{"compound": "LuTaSe₄", "space_group": "P2/c", "method": "DFT-PBEsol", "effective mass of electrons [m_e]": 1.30}
{"compound": "InSc₂Al₄N₇", "space_group": "R3m", "system": "+2% biaxial strain parallel to (0001), zero out-of-plane strain", "method": "DFT-PBEsol", "effective mass of electrons [m_e]": 0.33}
{"compound": "SnZrBr₆", "space_group": "C2/m", "method": "rev-vdW-DF2", "remark": "doubtful", "effective mass of electrons [m_e]": 1.29}
{"compound": "LiCd₂GaS₄", "space_group": "I-4", "method": "mBEEF", "effective mass of electrons [m_e]": 0.26}